Crystal & Space group & Functional & Remark & Result \\
\hline
CaN & C2/m & HSE06 & - & calculated Eg 1.28 eV \\
tetragonal Fr3MnH5 & I4/mcm & HSE06 & - & calculated Eg 3.02 eV \\
Sr2ScPt3Ge4 & P-4m2 & r2SCAN & - & V/N 20.5 A^3/atom \\
DyMn6Sn6 & P6/mmm & r2SCAN & metallic, and in good metals electrons carry most of the heat & Pugh's ratio B/G 1.31; longitudinal speed of sound 4.05 km/s; transverse sound velocity 2.49 km/s; vm 2.75 km/s; Debye temperature 306 K; amorphous limit of the lattice thermal conductivity 0.70 W m-1 K-1 \\